{"compound": "LaYAg2W4O16", "space_group": "C2, #5", "method": "PBE0", "remark": "doubtful: it includes the strain energy of another functional's geometry", "mixing energy relative to LaAgW2O8 and YAgW2O8 in the C2/m structure [meV/atom]": 5.888}